First-principles data

## BaPbN$_2$C$_2$S$_2$Cl$_2$ (Pm)
LDA results
average electron effective mass: 0.78 m₀

## ordered Sn$_{0.5}$Ge$_{0.1}$Si$_{0.4}$ (Imm2), biaxial ε$_∥$ = -1%, (001) plane
LDA results
remark: doubtful: the gap is so narrow that the bands may be inverted
average electron effective mass: 0.12 m₀